Simulation summary

crystal, symmetry, theory, net magnetic moment μ [Bohr magnetons per atom]
orthorhombic Ca₃CCl₂, Immm, r2SCAN+rVV10, 0.00
trigonal CaZnPb, P3m1, r²SCAN, 0.00